Computed values

Compound; System; Theory; Remark; ⁷¹Ga quadrupole coupling constant (C_Q) [MHz]; η (EFG)
amorphous-phase InGaZnO4; "Ga atom (bonded to 5 O; 2.36 Å from the defect) at interstitial H (charge +1; as a hydroxyl; nearest metals Ga at 2.4 Å, Zn at 2.4 Å, Zn at 2.5 Å, Zn at 2.8 Å and Ga at 2.9 Å)"; r²SCAN; "such values missed their lab check; a learned potential made the glass"; 10.4; 0.78